First-principles data

aqueous Si-N acid hydrolysis of Si(NH₂)₃-NHSiH₃ (SiN cluster model) with H₃O⁺, 3 additional explicit H₂O, etchant at 1 mol L⁻¹, associative reaction path | ωB97M-V/C-PCM//B3LYP-D4 (remark: this method missed its lab check) | Gibbs energy of the seventh transition state relative to the separated reactants (Si-N breaks, 25 °C): -51.9 kJ/mol | Gibbs energy ΔG of the post-reactive complex relative to the reactants at infinite separation (25 °C): -115.4 kJ/mol